Computed values

HSE06 hybrid DFT run on BaEu3H4Cl4 (space group I4mm) finished: formation energy per atom = -1.7 eV/atom
r2SCAN meta-GGA run on Ti-Mo-Al compound TiMoAl₄ (space group I4̄m2, No. 119), W replacing Mo, 1 in 4 finished: unit cell dimension a = 3.907 Å, lattice parameter c = 24.02 Å, mean dopant–neighbour distance over the 12 closest atoms = 2.788 Å, relative change in mean atomic volume = -0.045 %
DFT (PBEsol) run on Co-Cu-Al compound Co₃CuAl (space group P2/m, No. 10) finished: formation energy per atom = 0.0 eV/atom
r2SCAN meta-GGA run on calcium metasilicate-walstromite, Bi replacing Si (site 1 of 3), 1 in 6 finished: total magnetic moment per cell = 1 Bohr magnetons, largest atomic spin magnetic moment = 0.316 Bohr magnetons
HISS run on BaNb5O8 (space group P4/m) finished: D(E) averaged from about 0.4 eV below to about 0.4 eV above EF = 0.123 states/eV per atom
HSE03+SOC run on BaPdGe₂ (barium palladium germanide) (space group R3̄m, No. 166), (112̄0) surface plane, 4.3 Å film finished: calculated band-gap energy = 0.0 eV
HSE06 hybrid DFT run on Ca₂Zn₄AlGe₃ (calcium zinc aluminum germanide) (space group P4̄m2, No. 115) finished: D(E) averaged from about 0.4 eV below to about 0.4 eV above EF = 0.162 states/eV per atom
r2SCAN meta-GGA run on Mg-Pd-Sn compound Mg₂Pd₄Sn₃ (space group C2/m, No. 12), (001) surface plane, 9.1 Å film finished: D(E) averaged from about 0.2 eV below to about 0.2 eV above EF = 0.640 states/eV per atom
HISS run on InGa4NAs4 (space group Cm), neutral In-on-Ga antisite (site 3 of 4), 30-atom cell finished: calculated max. energy gap near EF = 0.481 eV, calculated HOMO-LUMO energy gap ΔEHL = 0.481 eV
WC run on CdBe₂HgTe₄ (cadmium beryllium mercury telluride) (space group I4̄2m, No. 121) finished: hole effective mass mh* harmonically averaged over directions = 0.192 m0
r2SCAN meta-GGA run on Sn₃SeTe₂ (space group P3̄m1, No. 164), S replacing Se, 1 in 4 (remark: doubtful: the cells may differ in a second way, such as a distortion that only some of them made, so their differences needn't come from the stated change) finished: unit cell dimension a = 4.523 Å, lattice parameter c = 10.75 Å, mean dopant–neighbour distance over the 6 closest atoms = 3.054 Å, relative change in mean atomic volume = 2.169 %
HSE12s run on Mg-Ru-Pt compound Mg₂RuPt₉ (space group P4/mmm, No. 123), Pd replacing Ru, 1 in 4 finished: D(E) averaged from about 0.4 eV below to about 0.4 eV above EF = 0.647 states/eV per atom
r2SCAN meta-GGA run on Ta-Ni-Cu compound TaNi₆Cu₅ (space group P2/m, No. 10), neutral vacancy on the Cu sublattice (next to 3 Cu, 8 Ni and 1 Ta), 24-atom cell, from the pure elements finished: formation energy E_f = 1.8 eV
DFT (PBEsol) run on BeHg₂ZnSeTe₃ (space group Pm, No. 6) (remark: doubtful: the gap is so narrow that the bands may be inverted) finished: average electron effective mass = 0.04 m0
MACE-MPA-0+D3(BJ) (machine-learned potential) run on MoSTe (space group P63mc), N substituting for S, 1 in 8 finished: substitutional energy = 2.1 eV
DFT (PBEsol) run on TaMo₇N₈ (tantalum molybdenum nitride) (space group Cm, No. 8), neutral vacancy on the Mo sublattice (site 1 of 5), 32-atom cell, from the pure elements finished: formation energy E_f = 1.3 eV
BEEF-vdW run on Hf₂TiNbSi₈ (hafnium titanium niobium silicide) (space group C222, No. 21) finished: D(E) averaged from about 0.4 eV below to about 0.4 eV above EF = 0.275 states/eV per atom
r²SCAN+SOC run on LaYGeSe (space group R3m, No. 160), Sb replacing Ge, 1 in 7 finished: D(E) averaged from about 0.4 eV below to about 0.4 eV above EF = 0.175 states/eV per atom
HSE06 hybrid DFT run on ZnO (space group I4/m), (110) surface, 5.8 Å film finished: calculated minimum vertical band gap = 3.236 eV; vs observed: bulk ZnO (hexagonal, P63mc): band gap 3.3 eV
MACE-MPA-0 (machine-learned potential) run on BaSn₂O₃ (barium tin oxide) (space group Pnna, No. 52), neutral vacancy on the Ba sublattice, 24-atom cell, from the pure elements finished: formation energy E_f = 5.4 eV
HSEsol+SOC run on CsRbBr₂F₂ (space group I4mm, No. 107) finished: calculated minimum vertical band gap = 3.632 eV, hole effective mass mh* harmonically averaged over directions = 2.800 m0
DFT (PBEsol) run on BaZnHgAlGe (space group C2, No. 5) finished: atomic volume = 23 Å^3/atom
N12 run on W₂Mo₃S₁₀ (tungsten molybdenum sulfide) (space group Cm, No. 8) (remark: doubtful: it includes the strain energy of another functional's geometry) finished: formation energy per atom = -0.9 eV/atom
DFT (PBEsol) run on UPS (space group P4/nmm), (100) surface, 7.4 Å film finished: surface formation energy = 1.4 J/m2
r2SCAN meta-GGA run on ScNi₂Ge₃ (scandium nickel germanide) (space group I4/mmm, No. 139), (001) surface plane, 11.9 Å film finished: D(E) averaged from about 0.2 eV below to about 0.2 eV above EF = 0.677 states/eV per atom
r2SCAN meta-GGA run on La2Ti2O7 (space group C2/m), (110) surface, 11.6 Å film finished: calculated band-gap energy = 4.5 eV; vs observed: bulk La2Ti2O7 (monoclinic perovskite, P21): band gap 3.8 eV
DFT (PBEsol) run on Ti-Mo-Co compound Ti₆MoCo₅ (space group Immm, No. 71) finished: atomic volume = 13 Å^3/atom
DFT-LDA run on Sb4STe5 (space group Pm) (remark: doubtful: it includes the strain energy of another functional's geometry) finished: formation energy per atom = -0.1 eV/atom
MS0 run on Sc₂GaTe (scandium gallium telluride) (space group Cmcm, No. 63) (remark: doubtful: it includes the strain energy of another functional's geometry) finished: formation energy per atom = -1.0 eV/atom
HSE06 hybrid DFT run on Mg2NiO3 (space group P-3m1), (11-20) surface, 6.0 Å film finished: electron affinity χ = 2.6 eV
r2SCAN meta-GGA run on LaPt4CuGa2 (space group R-3m), (11-20) surface, 8.5 Å film finished: work function = 4.5 eV
HSE12 run on MgRuAs (space group P-62m), (10-10) surface, 5.8 Å film (remark: doubtful: it includes the strain energy of another functional's geometry) finished: surface formation energy = 1.6 J/m2